Within r2SCAN, CsRbNaPO<sub>4</sub> in P2<sub>1</sub>3, no. 198 is found to have a formation energy from the elements of -2.3 eV/atom.
Within r2SCAN, HgAl in P4/nmm, no. 129 is found to have a formation energy from the elements of 0.2 eV/atom.